DFT results

As1 Ta1(100) surface in I4$_1$md, 3.4 Å film / PET-OMat-S+D3(BJ) (machine-learned potential) / surface formation energy: 2.3 J m-2
hexagonal Na$_3$Bi(0001) surface in P6$_3$/mmc, 9.6 Å film / MACE-MPA-0 (machine-learned potential) / surface formation energy: 0.2 J m-2